MgK6O4 in P6_3mc was studied in HSE03, where its calculated largest energy gap near the Fermi level equals 2.884 eV and its calculated E_LUMO − E_HOMO equals 2.884 eV.